Calculated properties

With r²SCAN, we obtain for Li2MgSn in P63/mmc (on the lattice of Li2MgPb) a calculated band gap of 0.00 eV.

With HSE06@PBE, we obtain for monoclinic ordered Ga0.5In1.5O3 in Pm (uniaxial [100] strain of +2%) a calculated band gap of 2.35 eV.

Calculations on alpha-tin(II) oxide in P4/nmm (ε_biax = +3% in the (001) plane) with rSCAN yield a calculated band gap of 0.60 eV. Measurements on unstrained SnO (P4/nmm) find a band gap of 0.7 eV.

With vdW-DF-C09, we obtain for YTe3 in Cmcm (+3% shear strain between [010] and [001]) a calculated band gap of 0.00 eV.

Calculations on Cr3Si-type Nb3Pt (+2% strain along the [110] axis, no transverse cell relaxation) with GGA-PBEsol yield a calculated band gap of 0.00 eV. In experiments on unstrained Nb3Pt (A15, Pm-3n), the band gap is 0 eV (a metal, no gap).

With r²SCAN+D3(BJ), we obtain for monoclinic InGaAlP3 in Cm (ε_biax = +1.6% in the (100) plane) a calculated band gap of 1.86 eV.

Calculations on tetragonal ordered Ga0.5Al0.5N in P-4m2 with GGA-PBEsol yield a calculated band gap of 2.71 eV.

With r²SCAN, we obtain for orthorhombic scandium orthotantalate in Cmc2_1 a calculated band gap of 3.88 eV.